{"compound": "CrTiNbN3", "space_group": "P3m1, trigonal", "method": "optB88-vdW", "average DOS within approximately ±0.2 eV of the Fermi level [states/eV per atom]": 0.390, "DOS spin polarization near EF [%]": -11.31, "largest local spin magnetic moment μ_spin [Bohr magnetons]": 2.182}
{"compound": "ordered Cd0.5Zn0.5S", "space_group": "P-4m2, tetragonal", "system": "pressure: 1.5 GPa", "method": "PBE", "mh* (harmonic average over directions) [m_0]": 0.339}
{"compound": "GaNbO4", "space_group": "Cmmm", "method": "PBE", "frequency of the lowest Γ-point optical mode (negative values denote imaginary frequencies) [cm⁻¹]": -68.55, "ε∞ (isotropic average)": 5.646}
{"compound": "HfTiV2O8", "space_group": "P2, monoclinic", "method": "PBE", "net spin moment [μ_B/atom]": 0.17}